Calculated properties

Crystal	Space group	System	Method	Result
CaLaNi2Pt6B2	Cmmm	-	DFT-r2SCAN	EFG asymmetry parameter η at the Ni site 0.39
calcium indium nitride Ca<sub>2</sub>InN	Cmcm	neutral calcium vacancy, Wyckoff position 4c at (0, 0.28, 0.25), Ca-rich limit	DFT-r2SCAN	unrelaxed formation energy E<sub>f</sub> 5.77 eV